## lanthanum chromium sulfide (LaCrS$_3$) (Cmcm)
r2SCAN results
largest atomic magnetic moment: 2.76 μB
μ_0M_s: 0.35 T
ferromagnetic stabilization energy relative to the lowest competing magnetic order: 3.5 meV per magnetic atom

## Ba$_3$P$_4$O$_{13}$ (P1)
r2SCAN results
r2SCAN electronic dielectric constant: 2.59

## calcium hafnium molybdenum oxide (Ca$_2$HfMoO$_6$) (P2$_1$/c)
r²SCAN+U results
calculated density: 6.06 g/cm3
formation energy with respect to competing phases: 4 meV per atom

## tantalum molybdenum sulfide (TaMoS$_4$) (Pm)
r²SCAN+rVV10 results
E$_f$: -1.09 eV/atom

## BaZnSbP (P4/nmm)
r2SCAN results
calculated density: 5.59 g/cm3
formation energy with respect to competing phases: 42 meV per atom
cohesive energy of the solid: 3.18 eV/atom
N(E$_F$): 0.09 per eV per atom

## AuCu3-type YIn$_3$
r2SCAN results
G: 26 GPa
Young's modulus (Y): 68 GPa

## iron titanium oxide (Fe$_3$TiO$_6$) (P$\bar{1}$), transition: Néel
PBE+U linear response, Monte Carlo results
T_N (linear response): 249 K

## sodium zinc hydride (Na$_2$ZnH$_4$) (Fddd)
r2SCAN results
G: 13 GPa
Young's modulus (Y): 33 GPa

## cesium rubidium protactinium selenide (CsRbPa$_2$Se$_6$) (Fm$\bar{3}$m)
r²SCANh results
calculated smallest valence-to-conduction band separation at the same k-point: 1.57 eV
calculated density: 5.78 g/cm3

## AgBiOBr$_2$ (P2$_1$/m)
r²SCAN+rVV10 results
calculated density: 7.51 g/cm3
formation energy with respect to competing phases: 11 meV per atom
cohesive energy of the solid: 3.24 eV/atom

## Pd3V2F12 (R-3)
r²SCAN+U results
E$_f$: -2.20 eV/atom

## RhPdAg2Zn4 (P4/mmm)
r2SCAN results
total magnetic moment per atom: 0.00 μB/atom

## NaBC2 (C2)
r2SCAN results
atomic volume: 9.9 Å³ per atom

## NaAl(AsO$_4$)F (C2/c)
HSE06 results
calculated E$_g$: 6.01 eV

## neodymium indium fluoride (NdInF$_6$) (Imma)
PBE results
atomic volume: 26.3 Å³ per atom

## Mg$_2$CdBi$_2$ intermetallic (P$\bar{3}$m1)
r2SCAN results
atomic volume: 28.8 Å³ per atom

## lithium aluminum carbide (LiAlC) (Pnma), compare: mixture
PBEsol against the same mixture results
energy above the competing phase assemblage at the GGA-PBEsol level: -27 meV per atom

## YP$_3$O$_9$ (P$\bar{6}$c2)
r2SCAN results
E$_f$: -2.71 eV/atom

## La$_3$Zn$_{11}$ intermetallic (Immm)
r2SCAN results
calculated density: 6.99 g/cm3
formation energy with respect to competing phases: 24 meV per atom
cohesive energy of the solid: 2.35 eV/atom
N(E$_F$): 0.49 per eV per atom

## LiMgScIrO$_6$ (R3)
r2SCAN results
E$_f$: -2.16 eV/atom

## barium copper sulfide (BaCu$_2$S$_2$) (C2/m)
r²SCAN+rVV10 results
E$_f$: -1.07 eV/atom

## GeP$_2$ (Pnma)
r2SCAN results
calculated E$_g$: 1.44 eV

## PaRuSb (Pnma)
r2SCAN results
calculated smallest valence-to-conduction band separation at the same k-point: 0.60 eV

## vanadium rhenium oxide (VRe$_2$O$_9$) (Cmc2$_1$)
r²SCAN+U+rVV10 results
total magnetic moment per atom: 0.00 μB/atom

## rubidium indium oxide (RbInO$_2$) (I$\bar{4}$2d)
HSE06 results
calculated E$_g$: 3.16 eV

## szomolnokite (FeSO$_4$·H$_2$O) (C2/c)
r²SCAN+U results
calculated density: 3.07 g/cm3
formation energy with respect to competing phases: -20 meV per atom
lab value: density = 3.05 g/cm³ (szomolnokite, X-ray density)

## CoTeO$_3$ (Pnma)
r²SCAN+rVV10 results
atomic volume: 11.8 Å³ per atom

## lanthanum chromium selenide (LaCrSe$_3$) (Pnma)
r2SCAN results
calculated density: 6.23 g/cm3
formation energy with respect to competing phases: -13 meV per atom
cohesive energy of the solid: 4.60 eV/atom

## potassium lanthanum niobium oxide (KLa$_2$NbO$_6$) (C2/m)
HSE06 results
calculated smallest valence-to-conduction band separation at the same k-point: 5.31 eV
calculated density: 5.33 g/cm3
formation energy with respect to competing phases: -27 meV per atom

## nickel fluoride (Ni$_2$F$_5$) (P$\bar{1}$)
r²SCAN+U results
calculated E$_g$: 0.63 eV

## perovskite BaHfS$_3$
G0W0@r²SCAN, before the exciton results
calculated G₀W₀ quasiparticle gap (excitonic effects neglected): 2.43 eV

## sodium iron osmium oxide (NaFe$_2$OsO$_6$) (R3)
r2SCAN results
largest atomic magnetic moment: 3.72 μB
μ_0M_s: 0.77 T
ferromagnetic stabilization energy relative to the lowest competing magnetic order: 56 meV per magnetic atom